With AM05, we obtain for monoclinic HfTi<sub>2</sub>PdNi<sub>3</sub>P<sub>4</sub> [Pm, monoclinic] (under biaxial strain of -2% in the (001) plane) an electronic density of states near the Fermi level (within about 0.4 eV) of 0.370 states/eV per atom.
With TM, we obtain for trigonal Nb<sub>2</sub>Co<sub>8</sub>NiGa [P3m1, trigonal] an electronic density of states near the Fermi level (within about 0.4 eV) of 1.230 states/eV per atom, a spin polarization around the Fermi energy of -29.05 % and a maximum site-projected spin moment of 1.572 μB.
Calculations on monoclinic Rh<sub>6</sub>PdCu [C2/m, monoclinic] (ε<sub>biax</sub> = +1.5% in the (001) plane, all other strains zero) with HISS yield an electronic density of states near the Fermi level (within about 0.4 eV) of 0.801 states/eV per atom.
With TPSS, we obtain for orthorhombic TiTa<sub>2</sub>NbO<sub>8</sub> [C222, orthorhombic] an electronic density of states near the Fermi level (within about 0.4 eV) of 0.384 states/eV per atom.